Within HSE06, a neutral Ti-on-Zr antisite in ZrTi3Fe4 [P4/mmm] (32-atom cell) (remark: doubtful) is found to have a density of states within about 0.4 eV of the Fermi energy of 0.154 states/eV per atom.